Mn3Ga2Br8 (C2/m); r2SCAN+U+rVV10; distance to the next valence band of its spin: 0.03 eV
C3H10Mn2N2Se2 (Cmc21); r2SCAN+rVV10; distance to the next valence band of its spin: 0.00 eV
La2GdAuO6 (P-1); r2SCAN; distance to the next valence band of its spin: 0.17 eV
ZnMnSi2O6 (C2/c); r2SCAN+U; distance to the next valence band of its spin: 0.02 eV
RbFeSe2 (C2/c); r2SCAN+rVV10; distance to the next valence band of its spin: 0.27 eV
Na5Co2S4Br (I4mm); r2SCAN; distance to the next valence band of its spin: 0.00 eV
RbAg2MnCl8 (P-1); r2SCAN+U+rVV10; distance to the next valence band of its spin: 0.06 eV
Fr2LiCrCl6 (P-3m1); r2SCAN+U+rVV10; distance to the next valence band of its spin: 0.00 eV